Simulation summary

According to PBE0-D3(BJ)//ωB97X-D3(BJ), the electron-induced dipolar dissociation of gaseous SnCl(NH2) into SnCl⁺ and NH2⁻ (remark: not checked against measurements) has an E_th (thermochemical, 0 K) of 9.82 eV.
According to r²SCAN, CoSi2 [Fm-3m] (CaF2-type, (111) biaxial tension, equal in-plane strains, zero out-of-plane normal stress) (remark: past the first instability in r2SCAN) has a stored elastic energy when biaxially strained by 18% of 660.7 meV per atom, a stored elastic energy when biaxially strained by 20% of 775.3 meV per atom, a stored elastic energy when biaxially strained by 22% of 890.3 meV per atom and a stored elastic energy when biaxially strained by 24% of 1004.5 meV per atom.